Simulation summary

Compound & System & Method & Remark & Result \\
\hline
freestanding (112)-oriented tetragonal Hf$_{0.5}$Zr$_{0.5}$O$_2$ (P42/nmc) thin film with a thickness of 8 cation layers & indices defined for lattice constants 3.6, 3.6, 5.2 Å, hafnium and zirconium occupying alternate planes, double-sided adsorption with 3 HCl per side in a 37 Å² cell & r²SCAN+rVV10 & not checked against measurements; it may have no barrier to the lower form; sensitive to the arrangement of H; only metastable & avg. bond length of OH bound to 3 cations (lower-E$_{vac}$ face) 2.26 Å; mean net charge per OH from Bader analysis (bound to 3 cations, lower-vacuum-level face) -0.70 e; average bond length d of H$_2$O with 1 cation neighbor on the lower-vacuum-level side 2.22 Å; average Bader charge of H$_2$O bonded to 1 cation on the surface with the lower vacuum level -0.01 e \\
free-standing (111) slab of cubic (Fm-3m) HfO$_2$ with 5 cation layers & after adsorption of 4 H$_2$O per 44 Å² on each of the two surfaces & r²SCAN+rVV10 & not checked against measurements; the film left that phase as it relaxed, and what it became depends on the search & average bond length of surface OH bridging 3 metal atoms 2.33 Å; average Bader charge of surface OH bonded to 3 cations -0.71 e; mean H$_2$O–cation bond distance for surface H$_2$O with 1 cation neighbour 2.48 Å; average q$_{Bader}$ of surface H$_2$O bound to 1 cation -0.02 e \\